Computed values

sapphire (Al₂O₃), Ge–vacancy complex (Ge_Al–V_Al), charge 0, spin 1, about C1 symmetry, nucleus: Al with 6 O at 1.84 to 1.99 Å, 1.87 Å from the atom with the most spin, mean of 2 alike by HSE06 (remark: the ground state is unsure) -> quadrupole coupling constant CQ(²⁷Al) -1.97 MHz, asymmetry parameter of the electric-field-gradient (EFG) tensor 0.39, spin-up minus spin-down electron count in the atom's Voronoi cell -0.004 electrons, spin-up minus spin-down s occupation in the atom's PAW sphere -0.002 electrons, p-orbital spin population in the atom's PAW sphere -0.004 electrons